Simulation summary

| formula | space group | system | functional | remark | result | measured |
|---|---|---|---|---|---|---|
| ordered Sn0.4Si0.6 | Imm2, no. 44 | - | PET-OMAD-S (machine-learned potential) | - | minimum optical phonon frequency ω_min at the Γ point (imaginary modes negative) 37.84 cm^-1 | - |
| RhIr2Al4 | R-3m, no. 166 | - | SevenNet-l3i5 (machine-learned potential) | - | minimum optical phonon frequency ω_min at the Γ point (imaginary modes negative) 75.95 cm^-1 | - |
| CsYHgBr6 | P312, no. 149 | under 3 GPa pressure | r²SCAN+D3(BJ) | - | minimum optical phonon frequency ω_min at the Γ point (imaginary modes negative) -34.40 cm^-1; average ε∞ 3.583; n_avg (long-wavelength limit, mean over directions) 1.893; signed birefringence (nε − nω) -0.077 | - |
| ordered Al0.6Ga0.4Sb0.4As0.6 | Cm, no. 8 | (001) in-plane biaxial strain of +1%, no out-of-plane cell relaxation | r2SCAN | - | minimum optical phonon frequency ω_min at the Γ point (imaginary modes negative) 57.89 cm^-1 | - |
| antifluorite Mg2C | - | ε_biax = +1.5% in the (001) plane | PBEsol | - | minimum optical phonon frequency ω_min at the Γ point (imaginary modes negative) 353.7 cm^-1 | - |
| BaMgPH | P63mc, no. 186 | ε_biax = -1% in the (0001) plane | HSE06 | - | minimum optical phonon frequency ω_min at the Γ point (imaginary modes negative) 68.22 cm^-1 | - |
| TiSi2-type RuAl2 | - | +1.5% [010] uniaxial strain | MACE-MPA-0 (machine-learned potential) | - | minimum optical phonon frequency ω_min at the Γ point (imaginary modes negative) 126.0 cm^-1 | - |
| B2AsN | P-4m2, no. 115 | ε_biax = +1.5% in the (001) plane | PBEsol | - | minimum optical phonon frequency ω_min at the Γ point (imaginary modes negative) 303.9 cm^-1 | - |
| Zr2AuCu | Cmmm, no. 65 | - | PBEsol | - | minimum optical phonon frequency ω_min at the Γ point (imaginary modes negative) 61.87 cm^-1 | - |
| AgCu2InSe4 | I-42m, no. 121 | in the unit cell of AgCd2InSe4 | r2SCAN | - | minimum optical phonon frequency ω_min at the Γ point (imaginary modes negative) 52.81 cm^-1 | - |
| HfSeH2 | Pmn21, no. 31 | -2% [100] uniaxial strain | PET-OMAD-S (machine-learned potential) | - | minimum optical phonon frequency ω_min at the Γ point (imaginary modes negative) 99.31 cm^-1 | - |
| GeIBr2 | C2/m, no. 12 | under 8 GPa pressure | r²SCAN+D3(BJ) | - | minimum optical phonon frequency ω_min at the Γ point (imaginary modes negative) 45.61 cm^-1 | - |
| Ba2TlVO6 | I4/m | on the lattice of Ba2TlNbO6 | HSE06 | doubtful | minimum optical phonon frequency ω_min at the Γ point (imaginary modes negative) -162.3 cm^-1 | - |
| Sr2CuO3 | Immm | - | r2SCAN | - | minimum optical phonon frequency ω_min at the Γ point (imaginary modes negative) 120.0 cm^-1 | - |
| Rh3NiAl4 | P4/mmm, no. 123 | - | HSE06 | - | minimum optical phonon frequency ω_min at the Γ point (imaginary modes negative) 98.83 cm^-1 | - |
| WC-type ZrS | P-6m2 | -2% biaxial strain in the (10-10) plane | PET-OMAD-S (machine-learned potential) | - | minimum optical phonon frequency ω_min at the Γ point (imaginary modes negative) 342.7 cm^-1 | - |
| Fe3Pb | P63/mmc, no. 194 | - | HSE06 | - | minimum optical phonon frequency ω_min at the Γ point (imaginary modes negative) 74.32 cm^-1 | - |
| LiRh2Al | Fm-3m | on the lattice of MnRh2Al | LDA | - | minimum optical phonon frequency ω_min at the Γ point (imaginary modes negative) 151.6 cm^-1 | - |
| Pb7Sn3 | C2/m, no. 12 | - | PET-OMAD-S (machine-learned potential) | - | minimum optical phonon frequency ω_min at the Γ point (imaginary modes negative) 23.79 cm^-1 | - |
| ReSeTe | P3m1 | - | rVV10 | - | minimum optical phonon frequency ω_min at the Γ point (imaginary modes negative) 90.93 cm^-1 | - |
| SrHg2As2 | R-3m, no. 166 | - | PBEsol | - | minimum optical phonon frequency ω_min at the Γ point (imaginary modes negative) 35.85 cm^-1 | - |
| TaNi5 | P-62m, no. 189 | - | HISS | - | minimum optical phonon frequency ω_min at the Γ point (imaginary modes negative) 127.8 cm^-1 | - |
| ZnO | - | - | r2SCAN | - | minimum optical phonon frequency ω_min at the Γ point (imaginary modes negative) 92.09 cm^-1; average κL at 300 K 50.89 W m-1 K-1; in-plane (⊥ c) lattice thermal conductivity at 300 K 49.04 W m-1 K-1; c-axis lattice thermal conductivity at 300 K 54.59 W m-1 K-1; lattice thermal conductivity (κxx + κyy + κzz)/3 at 300 K with one isotope per element 56.60 W m-1 K-1 | thermal conductivity = 0.54 W/(cm K), or 54 W/(m K) (wurtzite, approximate value), thermal conductivity = 60 W/(m K) (wurtzite, in the basal plane), thermal conductivity = 54 W/(m K) (single crystal, along c, 300 K) |
| Mg2Al2S3Te2 | P-3m1, no. 164 | - | rVV10 | - | minimum optical phonon frequency ω_min at the Γ point (imaginary modes negative) 31.49 cm^-1 | - |
| CaMgGe | P63mc, no. 186 | - | PBEsol | - | minimum optical phonon frequency ω_min at the Γ point (imaginary modes negative) 108.0 cm^-1 | - |
| TiZrTaSe6 | P3m1 | +1.5% biaxial strain in the (0001) plane, other dimensions held | r²SCAN+rVV10 | - | minimum optical phonon frequency ω_min at the Γ point (imaginary modes negative) 20.19 cm^-1 | - |
| Ga4NP2Sb | R3m, no. 160 | - | SevenNet-l3i5 (machine-learned potential) | - | minimum optical phonon frequency ω_min at the Γ point (imaginary modes negative) 34.56 cm^-1 | - |
| ordered CsSi0.5Ge0.5H3 | Pm, no. 6 | in the unit cell of Rb2SiGeH6 | r2SCAN | - | minimum optical phonon frequency ω_min at the Γ point (imaginary modes negative) 36.97 cm^-1; average ε∞ 3.661; n_avg (long-wavelength limit, mean over directions) 1.913 | - |
| Pd5In | Cmmm, no. 65 | - | PBEsol | - | minimum optical phonon frequency ω_min at the Γ point (imaginary modes negative) 117.4 cm^-1 | - |
| kesterite Cu2ZnSnSe4 | I-4, no. 82 | ε_biax = -0.5% in the (100) plane | r2SCAN | - | minimum optical phonon frequency ω_min at the Γ point (imaginary modes negative) 60.35 cm^-1 | - |
| Nb2CuSn | P4/mmm, no. 123 | - | SevenNet-l3i5 (machine-learned potential) | - | minimum optical phonon frequency ω_min at the Γ point (imaginary modes negative) 124.3 cm^-1 | - |
| SbTe5 | P2/m, no. 10 | - | PET-OMAD-S (machine-learned potential) | - | minimum optical phonon frequency ω_min at the Γ point (imaginary modes negative) 35.65 cm^-1 | - |